Calculations on the band of the C-C stretch of CH3 bonded to C (mixed with the antisymmetric N-C stretch of CH2 bonded to C and N; the highest in wavenumber of 3 such; one mode per cell) at the reacting site after the step O-H* + SiMe3(NEt2) → O-SiMe2(NEt2)* + CH4 on α-cristobalite SiO2(101) slab bearing 4.9 single silanols (≡Si-OH) per square nanometer of surface (cell covering 1.6 square nanometres) with rev-vdW-DF2 (remark: the product may have lower forms) yield a mean length of the stretching bonds of 1.527 Å.